hydrogen interstitial (H_i) in low-density amorphous InGaZnO4, density 4.75 g/cc, N = 168 atoms, sample 2
functional: DD-PBE0
remark: a learned potential made the glass; not checked against measurements
+1/-1 charge-state transition level measured downward from the CBM (each charge at its preferred site, non-hydride configurations excluded at -1): -0.04 eV
(+1/-1) charge transition level below the conduction band minimum, between the most stable site of each charge state: 0.40 eV

O interstitial in amorphous Ga2O3, where at net charge 0 the defect is a peroxide dumbbell, its two O ends bound to Ga at 1.93/1.96 Å and 2.03/2.12 Å respectively
functional: hybrid DFT (HSE06)
remark: a learned potential made the glass; not checked against measurements, and a related check on crystals missed; the RPA puts such levels lower in energy; one site in one model
E_c − ε(0/-2): 1.77 eV